First-principles data

Crystal  System  Method  Remark  Result
CH3C(CH2)CH3* decomposition to CH3C(CH2)CH2* + H* over Mo/N-terminated β-Mo2N(001)  -  rev-vdW-DF2  -  d(C–H) at the transition state for the bond being cleaved 1.56 Å; imaginary frequency of the transition state (magnitude, rigid slab) 871 cm^-1; total net Bader charge of the adsorbed species in the TS geometry -0.65 e; ZPE correction to the forward barrier -0.13 eV
(NH2 + H)/Si(100)-(2×1) with one pair on every dimer and all pairs oriented alike along the row  band of the symmetric N-H stretch of weakly hydrogen-bonded NH2 bonded to Si (one mode per cell) at the reacting site after the step N-H* + SiMe3(NMe2) → N-SiMe3* + HNMe2, A_cell = 1.2 nm²  DFT (PBEsol)  the product may have lower forms  harmonic frequency 3386 cm^-1